tetragonal Rh2NiSb (I4/mmm)
functional: DFT (PBEsol)
density of states within about 0.2 eV of the Fermi energy: 1.174 states/eV per atom
mean carrier speed at the Fermi energy: 2.578 10⁵ m/s
spin polarisation in the vicinity of the Fermi level: -25.55 %
Hill shear modulus: 75.99 GPa
Young's modulus (Voigt–Reuss–Hill average): 204.6 GPa
stiffness matrix element C11: 305.8 GPa